When a two-dimensional (2D) nanosheet of thallium iodide (TlI) is calculated with DFT (LDA), the ionization energy is 5.2 eV.

When a sheet of La2O2Bi2Se3S is calculated with DFT-PBE (remark: doubtful), the ionization energy is 5.1 eV.

When a two-dimensional (2D) nanosheet of W3S4Se2 (strained +1.5% along both in-plane axes) is calculated with DFT-PBEsol (remark: doubtful), the ionization energy is 5.3 eV.

When a two-dimensional (2D) nanosheet of Sb2Se2Te (strained -1.5% along both in-plane axes) is calculated with DFT (LDA) (remark: doubtful), the ionization energy is 5.4 eV.

We ran r2SCAN+rVV10 on a sheet of Bi4Se3S3 and found that its ionization energy is 4.9 eV.

When a two-dimensional (2D) nanosheet of WSSe (strained +2% along both in-plane axes) is calculated with DFT-PBEsol (remark: doubtful), the ionization energy is 5.8 eV.

When a two-dimensional (2D) nanosheet of InSbS3 (at the lattice parameters of BiSbS3) is calculated with AM05, the ionization energy is 6.0 eV.

When a sheet of Sb6STe8 (+0.8% biaxial strain in its plane) is calculated with TPSS, the ionization energy is 5.0 eV.

We ran DFT-r2SCAN on a two-dimensional (2D) nanosheet of NbWReS6 (strained +2.4% along both in-plane axes) and found that its ionization energy is 5.7 eV.

When a two-dimensional (2D) nanosheet of ScAsSe2Te (at the lattice parameters of ScSbSe2Te) is calculated with DFT-PBEsol (remark: doubtful), the ionization energy is 6.4 eV.

We ran AM05 on a sheet of MoSe2 (on the lattice of MoS2) and found that its ionization energy is 5.2 eV.

When a two-dimensional (2D) nanosheet of ordered AlTe0.5Se0.5 is calculated with DFT (LDA), the ionization energy is 5.7 eV.